We ran r2SCAN+rVV10 on the band of the O-H stretch of weakly hydrogen-bonded OH bonded to Si (one mode per cell) at the reacting site after the step Y-O-H* + HfCl4 → Y-O-HfCl3* + HCl (earlier: YCp3 binds at O-H and loses Cp as CpH, then H2O replaces the grafted group's Cp with OH, releasing CpH (twice)) on SiO2(101) (α-cristobalite, 4.9 single silanols/nm²) (1.6 nm² surface cell) (remark: one OH had gained or lost an atom beforehand, which the equation doesn't show; the product may have lower forms) and found that its d_avg of the bonds involved in the stretching mode is 0.964 Å, its k∥ (Cartesian, interatomic, along the bond) is 48.1 eV/Å² and its H···Cl H-bond distance is 2.47 Å.

When the band of the Si-N stretch of NH2 bonded to Si (3 modes per cell) at the reacting site before the step N-H* + SiMe3(NMe2) → N-SiMe3* + HNMe2 on Si(100)-(2×1), with one NH2 and one H on each dimer, and every NH2 on the same side of the row (1.2 nm² cell) is calculated with r2SCAN+rVV10, the d_avg of the bonds involved in the stretching mode is 1.743 Å and the k∥ (Cartesian, interatomic, along the bond) is 19.9 eV/Å².